compound & case & theory & remark & log10 k for the surface reaction of the adsorbed reactant (k in s⁻¹, 100 °C) & log10 k for the surface reaction of the adsorbed reactant (k in s⁻¹, 200 °C) & log10 k for the surface reaction of the adsorbed reactant (k in s⁻¹, 300 °C) & log10 k for the surface reaction of the adsorbed reactant (k in s⁻¹, 400 °C) \\
\hline
α-cristobalite SiO$_2$(101) slab with 4.9 single Si–OH groups per square nanometer of surface & reaction O-InMe2* + tBuOH → O-InMe(OtBu)* + CH4 (co-reactant's ligand exchange; following O-H* + InMe3 → O-InMe2* + CH4; the grafted In is bonded to one O and one OH of the surface), slab area 1.63 nm² per cell & transition-state theory on RPBE//r2SCAN+rVV10 & r2SCAN+rVV10 missed its lab check on barriers & -3.6 & 0.0 & 2.3 & 4.0 \\